According to DFT-r2SCAN, the (001) surface of BaCuGa2 (space group Cmcm) (3.5 Å film) has a nearest-neighbor distance averaged over all atoms of 2.669 Å, a separation of the film's two opposite outermost atomic planes of 2.449 Å and a shortest nearest-neighbor distance of 2.449 Å. At the DFT-r2SCAN level, MgLa2RhO6(010) surface (space group P21/c, #14) (11.2 Å slab) shows a nearest-neighbor distance averaged over all atoms of 2.056 Å, a separation of the film's two opposite outermost atomic planes of 10.37 Å and a shortest nearest-neighbor distance of 1.914 Å. According to DFT-r2SCAN, Nb5Ir4Rh(101) surface (space group P4/mmm, #123) (5.6 Å slab) has a nearest-neighbor distance averaged over all atoms of 2.640 Å, a separation of the film's two opposite outermost atomic planes of 4.840 Å and a shortest nearest-neighbor distance of 2.601 Å. According to DFT-PBEsol, a thin (100)-oriented layer of Ca2Ni2Ge (approximately 9 Å thick, indexed in the ordered unit cell, with Li on the outermost Ca sites) has a nearest-neighbor distance averaged over all atoms of 2.466 Å, a thickness excluding van der Waals radii of 6.885 Å and a first-neighbor distance from a substitutional site to the film's host atoms of 2.674 Å.